{"compound": "O interstitial near the amorphous Al2O3/amorphous InGaZnO4 interface", "system": "0.5 Å deep in a-InGaZnO4 from interface 2, 1 O + 1 Zn bonded in charge state +2, 1 Al + 2 In + 1 Zn bonded in charge state -2", "method": "DFT-HSE06", "remark": "one site in one model; a metastable level; includes a wider rearrangement of the stack; not converged with the cell's size; its depth differs with its charge; this method missed its lab check", "E(-1/-2) − EV, with EV of amorphous InGaZnO4 [eV]": 1.11, "Ec − E(-1/-2), amorphous InGaZnO4 [eV]": 1.52, "E(-1/-2) − EV, with EV of amorphous Al2O3 [eV]": 0.98, "Ec − E(-1/-2), amorphous Al2O3 [eV]": 4.46}
{"compound": "transition state 3 of H3O⁺-promoted hydrolytic cleavage of the Si-O bond in the SiO2 model cluster SiF3-OSi(OH)3, aqueous", "system": "2 further explicit waters, etchant at 1 mol/L, associative path; at this point: H transfer", "method": "B3LYP-D4/C-PCM", "length of the Si–O bond to the leaving group [Å]": 1.807, "imaginary-mode frequency νi (magnitude) [cm-1]": 434}
{"compound": "HF2⁻-induced cleavage of the Si-C bond of SiF3-CH2Cl in water (cluster model of an as-deposited or plasma-treated low-k film)", "system": "3 extra explicit H2O, [etchant] = 1 M, associative pathway", "method": "LC-ωPBE-D3(BJ)/SMD//B3LYP-D4", "remark": "this method missed its lab check", "effective activation Gibbs energy at 25 °C (maximum rise above the lowest preceding minimum, reactants included) [kJ mol⁻¹]": 93.6, "log10 of the pseudo-first-order Eyring rate constant per bond in s⁻¹ at 25 °C and 1 mol/L etchant": -3.6}
{"compound": "amorphous In-Ga-Zn oxide (In:Ga:Zn = 1:2:1)", "system": "O atom (bonded to 1 In and 2 Ga; 2.78 Å from the defect) at interstitial H (charge +1; as a hydroxyl; nearest metals Zn at 2.2 Å, Zn at 2.6 Å, Ga at 2.7 Å, Ga at 2.8 Å and In at 2.9 Å)", "method": "DFT-r2SCAN", "remark": "not checked against measurements; a learned potential made the glass; without the cell's charged background, about 0.2 eV higher per unit of positive charge; with the core hole its sign may differ", "initial-state chemical shift of the O 1s binding energy from its mean in the defect-free film [eV]": 0.26, "initial-state ΔBE(O 1s) vs. the same atom without the defect [eV]": -0.10}
{"compound": "H3PO4 attack on a Si(OSiH3)3-OSiH3 cluster representing SiO2 with Si–O bond rupture in aqueous medium", "system": "3 extra explicit H2O, [etchant] = 1 M, associative pathway", "method": "LC-ωPBE-D3(BJ)/SMD//B3LYP-D4", "remark": "this method missed its lab check", "relative Gibbs energy of TS1 (Si-O formation, 25 °C, separated reactants taken as zero) [kJ mol⁻¹]": 62.7, "Gibbs free energy of the first intermediate (adduct) relative to the separated reactants at 25 °C [kJ mol⁻¹]": 53.3}
{"compound": "Si–N bond cleavage by HF2⁻ at Si(NH2)2-NH in the Si(NH2)2NH(SiH2NH)3 ring (silicon nitride cluster model) in aqueous solution", "system": "3 extra explicit H2O, [etchant] = 1 M, associative pathway", "method": "PBE0-D3(BJ)/SMD//B3LYP-D4", "remark": "this method missed its lab check; probably overstates the barrier, as another protonated group would leave first; ωB97M-V's Si-N barriers are far below those from measured etch rates", "effective activation Gibbs energy at 25 °C (maximum rise above the lowest preceding minimum, reactants included) [kJ mol⁻¹]": 55.4, "log10 of the pseudo-first-order Eyring rate constant per bond in s⁻¹ at 25 °C and 1 mol/L etchant": 3.1}
{"compound": "IrAl3", "space_group": "P6_3/mmc, hexagonal", "system": "Na3As-type, uniaxial tension along [10-10], other stress components relaxed", "method": "DFT-PBEsol", "remark": "not checked against measurements; the crystal gives way abruptly", "ε_eng at peak tensile stress [%]": 11.9}
{"compound": "sublimation 1/2 Zr2(C7H17N2O)2(OiPr)6(s) → ZrC16H38N2O4(g) (C7H17N2O has SMILES CN(C)CC([O-])CN(C)C)", "system": "molecular solid with C2/c symmetry, 4-formula-unit primitive cell, idealized ordered version of a disordered crystal", "method": "r2SCAN+rVV10//rev-vdW-DF2", "remark": "the same calculation in rev-vdW-DF2 missed its lab check on differences between like compounds", "ΔE_sub (static, no vibrations) [kJ mol⁻¹]": 187.3, "sublimation enthalpy at 298 K, estimated as the static lattice energy magnitude minus 2RT [kJ mol⁻¹]": 182.4}
{"compound": "amorphous Ga2O3", "system": "reaction Ga-O + HF → Ga-F + H-O of one molecule with one Ga-O bond, at one 1.79 Å bond picked for a low transition state, with the attacked Ga bonded to 4 O, and the leaving O to 2 Ga at an angle of 103° to the bond", "method": "rev-vdW-DF2 on r2SCAN+rVV10 geometries", "remark": "not checked against measurements; a learned potential made the glass; the search is unsure in glasses with a metal", "insertion energy of the intact molecule from the gas phase to a site beside the bond in the empty glass [eV]": -0.66}
{"compound": "a-Ga-Zn-O (cation ratio Ga:Zn = 1:1)", "system": "O atom (of a hydroxyl; neighbours Ga at 1.88 Å (which has 4 O), Ga at 1.90 Å (4 O); H at 1.003 Å; 1.0 Å from the defect) at interstitial H (charge +1; as a hydroxyl; nearest metals Ga at 2.4 Å, Ga at 2.5 Å, Zn at 2.8 Å, Zn at 2.8 Å and Ga at 3.0 Å), broadening = 1 eV, energy calibrated to expt. ZnO peak", "method": "r2SCAN with a full core hole", "remark": "such values missed their lab check; a learned potential made the glass", "E_onset (O K-edge, σ = 0.25 Mb) [eV]": 534.39, "intensity-weighted mean energy of the O K-edge absorption (528–548 eV) [eV]": 539.77, "energy position E_max of the only O K-edge XAS maximum [eV]": 538.2}
{"compound": "diamond cubic Si", "space_group": "Fd-3m", "system": "Au on Si's site next to interstitial Na, charge -1, spin 1/2, about C1 symmetry, nucleus: Na with 9 Si at 2.52 to 2.78 Å and 1 Au at 2.57 Å, part of the defect, 2.77 Å from the atom with the most spin", "method": "PBEsol on HSE06 geometries", "CQ(²³Na) [MHz]": -2.99, "Voronoi spin population of the atom [electrons]": 0.013}
{"compound": "zinc-blende GaP", "system": "V_Ga-N_P, charge -2, spin 1/2, about C1 symmetry, nucleus: P with 3 Ga at 2.33 to 2.37 Å, 3.44 Å from the atom with the most spin", "method": "DFT-HSE06", "Voronoi spin population of the atom [electrons]": 0.263, "PAW-sphere s spin population of the atom [electrons]": 0.024, "Np↑ − Np↓ in the atom's PAW sphere [electrons]": 0.139}
{"compound": "TaC", "space_group": "Fm-3m, cubic", "system": "dissolved Cd, chemical-potential range limited by precipitation of the pure elements or by vacancies forming spontaneously, without other compounds as competing phases", "method": "RPBE on r2SCAN geometries", "remark": "not checked against measurements", "equilibrium Ea for interstitial diffusion from the ground-state site, Ta-rich [eV]": 10.49, "equilibrium Ea for interstitial diffusion from the ground-state site, C-rich [eV]": 10.90}
{"compound": "vacuum-separated Hf0.5Zr0.5O2 (-111) slab containing 6 cation layers and constructed from the monoclinic structure (space group P21/c)", "system": "Hf and Zr in alternate planes, with 2 H2O taken up on each face, doped with 2 Y for Hf and 1 O vacancy per 44 Å² cell, dopants in the outermost cation layer at the face with the higher vacuum level before doping", "method": "r2SCAN+rVV10", "remark": "not checked against measurements; sensitive to the arrangement of H", "vacuum-level offset relative to its undoped value (high-E_vac face minus low-E_vac face, labelled prior to doping) [eV]": -1.48}
{"compound": "vacancy-compensated La-doped ZrO2 in the antipolar Pbca structure, 6.25% La on cation sites, 1.56% V_O on O sites", "system": "epitaxially strained to the (001) plane of the polar phase at +2% biaxial strain, in its own lowest-energy orientation, single Zr30La2O63 SQS", "method": "DFT (LDA)", "remark": "not checked against measurements", "computed bandgap energy (counting any defect levels) [eV]": 3.5}
{"compound": "amorphous In-Ga-Zn oxide (In:Ga:Zn = 1:1:4)", "system": "O atom (bonded to 4 Zn; 2.65 Å from the defect) at interstitial H (charge -1; as H on metal; nearest metals Zn at 1.9 Å, In at 1.9 Å, Zn at 2.2 Å, Zn at 2.5 Å and Zn at 3.2 Å)", "method": "LAK on r2SCAN geometries", "remark": "such values missed their lab check; a learned potential made the glass; usually not the lowest form at this charge; includes a lasting rearrangement of the glass", "¹⁷O quadrupolar coupling constant C_Q [MHz]": 1.52}